Simulation summary

GGA-PBEsol run on MgZrF₆ (space group Fm3̄m) finished: E_f = -3.70 eV atom⁻¹
TASK run on ordered Al₀.₂₅Ga₀.₇₅Sb₀.₇₅P₀.₂₅ (space group R3m) finished: electron band mass = 0.17 m0